We ran optB88-vdW on SrCa4CdSe6 (No. 12) and found that its theoretical band gap Eg is 1.88 eV. When Ba2Zn2O2SeTe (P3m1) is calculated with SevenNet-0 (machine-learned potential), the C44 is 19.86 GPa, the Poisson's ratio (Voigt–Reuss–Hill average) is 0.329, the longitudinal wave velocity of the polycrystalline aggregate is 3.702 km s⁻¹, the shear sound speed (polycrystalline) is 1.868 km s⁻¹ and the Debye temperature ΘD from the average sound velocity is 212.6 K.